DFT results

compound  case  method  remark  log10 of the rate of crossing the barrier in s⁻¹ (from the gas at 1 Torr, per free site, 100 °C)  log10 of the rate of crossing the barrier in s⁻¹ (from the gas at 1 Torr, per free site, 200 °C)  log10 of the rate of crossing the barrier in s⁻¹ (from the gas at 1 Torr, per free site, 300 °C)  log10 of the rate of crossing the barrier in s⁻¹ (from the gas at 1 Torr, per free site, 400 °C)  log10 of the rate constant of crossing the barrier in s⁻¹ (from the adsorbed state, 100 °C)  log10 of the rate constant of crossing the barrier in s⁻¹ (from the adsorbed state, 200 °C)
α-cristobalite SiO2(101) slab with 4.9 single Si–OH groups per square nanometer of surface  reaction O-Si(OH)(OEt)2* + H2O → O-Si(OH)2(OEt)* + EtOH (co-reactant's ligand exchange; following O-H* + Si(OEt)4 → O-Si(OEt)3* + EtOH and then O-Si(OEt)3* + H2O → O-Si(OH)(OEt)2* + EtOH; the grafted Si is bonded to one O of the surface), simulation cell of area 1.63 nm²  transition-state theory on RPBE//r2SCAN+rVV10  r2SCAN+rVV10 missed its lab check on barriers; a higher saddle may lie on the way  -13.0  -10.1  -8.2  -6.8  -4.9  -1.4